Computed values

CH2CH adsorbed on Si-terminated hexagonal MoSi2(10-11) / rev-vdW-DF2 / net Bader charge of the adsorbate: -0.91 e / adsorption-induced work function change at a coverage of one adsorbate per 1.07 nm²: -0.35 eV / ω_max of the adsorbate (harmonic): 3095 cm-1
SiH2F adsorbed on Si-terminated IrSi(011) (axes b < a < c) / rev-vdW-DF2 (remark: some starts fell apart, so it may be short-lived) / net Bader charge of the adsorbate: 0.54 e / adsorption-induced work function change at a coverage of one adsorbate per 1.57 nm²: 0.04 eV / ω_max of the adsorbate (harmonic): 2107 cm-1
CH3C(CH3)NCCH2 adsorbed on Si-terminated CoSi2(111) / rev-vdW-DF2 / net Bader charge of the adsorbate: -1.12 e / adsorption-induced work function change at a coverage of one adsorbate per 1.12 nm²: -1.43 eV / ω_max of the adsorbate (harmonic): 3052 cm-1
c-[CH₂CH₂CHCHCH] adsorbed on MnP-structured RhSi(011) with Si termination (axis order b < a < c) / rev-vdW-DF2 / net Bader charge of the adsorbate: -1.25 e / adsorption-induced work function change at a coverage of one adsorbate per 1.58 nm²: -0.29 eV / ω_max of the adsorbate (harmonic): 2996 cm-1
atomic Cl adsorbed on bare hexagonal La2O3(0001), coverage of 0.83 nm⁻² / r2SCAN+rVV10 / net Bader charge of the adsorbate: -0.78 e / adsorption-induced change in vacuum level, ΔE_vac: 0.52 eV / unsigned net spin moment of the adsorbate by Hirshfeld population analysis: 0.03 Bohr magnetons
CH₃CH(CH₃)OH on PF₃/Rh(111) at a precoverage of 3.0 PF₃/nm², surface cell area 1.01 nm² / rev-vdW-DF2 / net Bader charge of the adsorbate: 0.11 e / ΔΦ_ads: -0.69 eV / ω_max of the adsorbate (harmonic): 3523 cm-1
SiCl2CH3 adsorbed on Ru/Si-terminated CsCl-type RuSi(110) / rev-vdW-DF2 / net Bader charge of the adsorbate: -0.04 e / adsorption-induced work function change at a coverage of one adsorbate per 0.97 nm²: -0.03 eV / ω_max of the adsorbate (harmonic): 3030 cm-1
MoF₆ on O-terminated TiN(111), with 1 ML O in the next-layer N sites and 1/3 of the O atoms capped by H, undissociated, 1.08 molecules/nm² / r2SCAN+rVV10 (remark: an idealized termination; a bond of the surface opens) / net Bader charge of the adsorbate: -1.41 e / change in work function on adsorption (ΔΦ): 2.27 eV / unsigned net spin moment of the adsorbate by Hirshfeld population analysis: 0.90 Bohr magnetons
Mo(NtBu)2(NMe2)2 adsorbed on β-Si3N4(0001) with 6.0 NH2 and 6.0 NH per nm², undissociated, 0.67 molecules/nm² / r2SCAN+rVV10 / net Bader charge of the adsorbate: 0.01 e / adsorption-induced change in vacuum level, ΔE_vac: -0.21 eV
NO adsorbed on AlN(0001), with NH2 on three in four of the top Al atoms and NH3 on the rest, coverage 1.00 per nm², intact / r2SCAN+rVV10 (remark: the slab has an unscreened polarization field) / net Bader charge of the adsorbate: -0.11 e / adsorption-induced change in vacuum level, ΔE_vac: 0.27 eV / unsigned net spin moment of the adsorbate by Hirshfeld population analysis: 0.99 Bohr magnetons
Al(CH₃)F/Mo(110) / rev-vdW-DF2 (remark: some starts fell apart, so it may be short-lived) / net Bader charge of the adsorbate: 0.02 e / adsorption-induced work function change at a coverage of one adsorbate per 1.12 nm²: -0.04 eV / ω_max of the adsorbate (harmonic): 3029 cm-1
WCl5 adsorbed on dried amorphous SiO2, with strained, exposed Si and 1.4 free OH per nm², coverage 0.69 per nm², intact / r2SCAN+rVV10 (remark: one small patch, and a learned potential made the glass; the surface is metastable, as it has a lower form; at best metastable, as a reacted form is lower in r2SCAN+rVV10; a bond of the surface opens) / net Bader charge of the adsorbate: -0.26 e / adsorption-induced change in vacuum level, ΔE_vac: 1.55 eV / unsigned net spin moment of the adsorbate by Hirshfeld population analysis: 0.98 Bohr magnetons
W(CO)6 adsorbed on a free monolayer of MoS2, coverage 0.72 per nm², intact / r2SCAN+rVV10 / net Bader charge of the adsorbate: -0.02 e / adsorption-induced change in vacuum level, ΔE_vac: -0.03 eV
acetone adsorbed on hydroxylated anatase TiO2(001), with 4.7 terminal OH per nm², undissociated, 0.78 molecules/nm² / r2SCAN+rVV10 (remark: the real surface's reconstruction is left out; at best metastable, as a reacted form is lower in r2SCAN+rVV10) / net Bader charge of the adsorbate: 0.06 e / adsorption-induced change in vacuum level, ΔE_vac: -0.65 eV
HfCl₄ adsorbed on single-layer WS₂ without a substrate, undissociated, 0.72 molecules/nm² / r2SCAN+rVV10 / net Bader charge of the adsorbate: -0.01 e / adsorption-induced change in vacuum level, ΔE_vac: 0.04 eV
HCl on clean tetragonal SrTiO₃(001) with an outermost SrO layer, undissociated, 0.83 molecules/nm² / r2SCAN+rVV10 (remark: the real surface's reconstruction is left out; at best metastable, as a reacted form is lower in r2SCAN+rVV10) / net Bader charge of the adsorbate: -0.04 e / adsorption-induced change in vacuum level, ΔE_vac: -0.21 eV
CH₃NC(ads) on CoSi(100) with Co/Si termination / rev-vdW-DF2 / net Bader charge of the adsorbate: -0.07 e / adsorption-induced work function change at a coverage of one adsorbate per 1.17 nm²: -0.96 eV / ω_max of the adsorbate (harmonic): 3007 cm-1
cyclo-[CH₂CHCHCHCHCH] on Si-terminated Mo₅Si₃(110) / rev-vdW-DF2 / net Bader charge of the adsorbate: -1.48 e / adsorption-induced work function change at a coverage of one adsorbate per 1.01 nm²: -0.56 eV / ω_max of the adsorbate (harmonic): 3077 cm-1
HfF₄ at the OH-terminated 4H-SiC(0001) surface, one OH per topmost Si, undissociated, 1.02 molecules/nm² / r2SCAN+rVV10 (remark: an idealized termination) / net Bader charge of the adsorbate: -0.08 e / adsorption-induced change in vacuum level, ΔE_vac: 1.65 eV
NbHCp adsorbed on Si-terminated NbSi2(10-12) / rev-vdW-DF2 / net Bader charge of the adsorbate: 0.41 e / adsorption-induced work function change at a coverage of one adsorbate per 1.53 nm²: -0.70 eV / ω_max of the adsorbate (harmonic): 3161 cm-1
EtSH adsorbed on a free monolayer of WSe2, undissociated, 0.66 molecules/nm² / r2SCAN+rVV10 / net Bader charge of the adsorbate: -0.01 e / adsorption-induced change in vacuum level, ΔE_vac: 0.06 eV
H₂S on Ge(100)-(2×1) with each dimer atom capped by a single H, undissociated, 0.78 molecules/nm² / r2SCAN+rVV10 / net Bader charge of the adsorbate: -0.01 e / adsorption-induced change in vacuum level, ΔE_vac: 0.00 eV
CH₂NC* on the Mo/N-terminated β-Mo₂N(001) surface / rev-vdW-DF2 (remark: the program warned about an electronic state) / net Bader charge of the adsorbate: -1.21 e / adsorption-induced work function change at a coverage of one adsorbate per 1.08 nm²: 0.01 eV / ω_max of the adsorbate (harmonic): 3099 cm-1
Zr(CH3)Cp adsorbed on Si-terminated ZrSi2(021) (axes c < a < b) / rev-vdW-DF2 / net Bader charge of the adsorbate: 0.53 e / adsorption-induced work function change at a coverage of one adsorbate per 0.92 nm²: -0.81 eV / ω_max of the adsorbate (harmonic): 3152 cm-1
SiH2(NHtBu)2 adsorbed on a free monolayer of h-BN, undissociated, 0.74 molecules/nm² / r2SCAN+rVV10 / net Bader charge of the adsorbate: -0.01 e / adsorption-induced change in vacuum level, ΔE_vac: -0.01 eV
SiH₃SiH₂SiH₂* on Si-terminated C54-TiSi₂(111) precovered with 8.8 Si*/nm², surface cell area 1.36 nm² / rev-vdW-DF2 / net Bader charge of the adsorbate: 0.19 e / ΔΦ_ads: -0.25 eV / ω_max of the adsorbate (harmonic): 2158 cm-1
atomic S adsorbed on Ru(0001), with a quarter layer of O in hcp hollows (2×2), coverage 0.99 per nm² / r2SCAN+rVV10 / net Bader charge of the adsorbate: -0.39 e / change in work function on adsorption (ΔΦ): 0.02 eV / unsigned net spin moment of the adsorbate by Hirshfeld population analysis: 0.00 Bohr magnetons
SiH(NMe2)3 adsorbed on θ-TaN(0001), with a full layer of NH in the places of the next N, undissociated, 1.12 molecules/nm² / r2SCAN+rVV10 (remark: an idealized termination) / net Bader charge of the adsorbate: 0.00 e / change in work function on adsorption (ΔΦ): 0.14 eV
GaMe3 adsorbed on fluorinated monoclinic ZrO2(-111), with 18.0 F per nm², undissociated, 0.75 molecules/nm² / r2SCAN+rVV10 (remark: the surface is metastable, as it has a lower form; a bond of the surface opens) / net Bader charge of the adsorbate: 0.18 e / adsorption-induced change in vacuum level, ΔE_vac: -0.73 eV
CH(ads) on (Ni,Si)-terminated NiSi(111) (Si precoverage = 7.8 atoms/nm²), surface cell area 1.16 nm² / rev-vdW-DF2 (remark: the surface itself rearranges) / net Bader charge of the adsorbate: -1.89 e / ΔΦ_ads: -0.10 eV / ω_max of the adsorbate (harmonic): 2982 cm-1
HfCp2Cl2 adsorbed on amorphous Si2N2O with 1.7 NH2, 3.4 OH and 3.4 NH per nm², undissociated, 0.85 molecules/nm² / r2SCAN+rVV10 (remark: one small patch, and a learned potential made the glass; the surface is metastable, as it has a lower form) / net Bader charge of the adsorbate: 0.02 e / adsorption-induced change in vacuum level, ΔE_vac: 0.54 eV
H2 adsorbed on Ir(111) precovered with 7.8 CH per nm², 1.03 nm² cell / rev-vdW-DF2 / net Bader charge of the adsorbate: -0.01 e / ΔΦ_ads: 0.00 eV / ω_max of the adsorbate (harmonic): 4204 cm-1